First-principles data

- N5 Sc4 Y1 (R-3m, no. 166), +1% uniaxial strain along [0001], other dimensions held: PBEsol avg. NN distance rNN 2.274 Å, smallest first-neighbour distance of yttrium 2.363 Å, maximum first-shell Y–neighbour separation r_max 2.363 Å
- Pb2ZrTiO6 (Pmm2), +1.5% uniaxial strain along [100], other dimensions held: PBEsol avg. NN distance rNN 2.035 Å, smallest first-neighbour distance of zirconium 1.966 Å, maximum first-shell Zr–neighbour separation r_max 2.308 Å
- CaPtGa (Pnma), +2% uniaxial strain along [100], other dimensions held: r2SCAN avg. NN distance rNN 2.741 Å, smallest first-neighbour distance of platinum 2.606 Å, maximum first-shell Pt–neighbour separation r_max 2.667 Å
- Pb1 Se1 Sn1 Te1 (P4/mmm, no. 123), +3% biaxial strain in the (001) plane, other dimensions held: PBE avg. NN distance rNN 3.151 Å, smallest first-neighbour distance of tellurium 3.151 Å, maximum first-shell Te–neighbour separation r_max 3.264 Å
- Cd1 La2 S4 (I-42d, no. 122), on the lattice of La2CdSe4: PBE avg. NN distance rNN 2.690 Å, mean distance between the sulfur site and the 4 closest atoms 2.852 Å
- Ge2 Ni1 Pd1 Si4 (Pm, no. 6), on the lattice of Pt2PdNiSi4: PBE avg. NN distance rNN 2.344 Å, mean distance between the germanium site and the 10 closest atoms 2.767 Å
- Mn1 Rb1 Te2 (I-4m2, no. 119), +3% biaxial strain in the (100) plane, other dimensions held: PBE avg. NN distance rNN 2.969 Å, smallest first-neighbour distance of tellurium 2.657 Å, maximum first-shell Te–neighbour separation r_max 2.668 Å
- Mo1 N3 W2 (P-62c, no. 190), +2% biaxial strain in the (11-20) plane, other dimensions held: PBEsol avg. NN distance rNN 2.120 Å, smallest first-neighbour distance of nitrogen 2.115 Å, maximum first-shell N–neighbour separation r_max 2.394 Å
- C8 Hf4 W3 Zr1 (Cm, no. 8), +2.4% biaxial strain in the (001) plane, other dimensions held: PBEsol avg. NN distance rNN 2.238 Å, smallest first-neighbour distance of tungsten 2.154 Å, maximum first-shell W–neighbour separation r_max 2.394 Å
- W2MoO9 (Cmmm), -2.25% uniaxial strain along [010], other dimensions held: PBEsol avg. NN distance rNN 1.888 Å, smallest first-neighbour distance of tungsten 1.882 Å, maximum first-shell W–neighbour separation r_max 1.908 Å
- Ba2YTaO6 (Fm-3m), +2% uniaxial strain along [110], other dimensions held: PBE avg. NN distance rNN 2.238 Å, smallest first-neighbour distance of oxygen 2.010 Å, maximum first-shell O–neighbour separation r_max 2.274 Å
- Zr2NiZnAl2 (C2/m), -3% biaxial strain in the (001) plane, other dimensions held: PBEsol avg. NN distance rNN 2.500 Å, smallest first-neighbour distance of zirconium 2.733 Å, maximum first-shell Zr–neighbour separation r_max 3.355 Å
- Cd1 Mg2 S3 Se1 Zn1 (Cm, no. 8), +2.4% biaxial strain in the (001) plane, other dimensions held: r2SCAN avg. NN distance rNN 2.459 Å, smallest first-neighbour distance of sulfur 2.404 Å, maximum first-shell S–neighbour separation r_max 2.589 Å
- Ag1 Ge1 Ni2 (Fm-3m, no. 225), on the lattice of Ni2ZnGe: PBEsol avg. NN distance rNN 2.480 Å, mean distance between the silver site and the 8 closest atoms 2.480 Å
- Ru3PtPdNi (Pmm2), +2% biaxial strain in the (001) plane, other dimensions held: PBE avg. NN distance rNN 2.575 Å, smallest first-neighbour distance of palladium 2.611 Å, maximum first-shell Pd–neighbour separation r_max 2.784 Å
- K2 Mo1 O6 Ti1 (P4/mmm, no. 123), on the lattice of K2ZrMoO6: r2SCAN avg. NN distance rNN 2.139 Å, mean distance between the titanium site and the 6 closest atoms 2.076 Å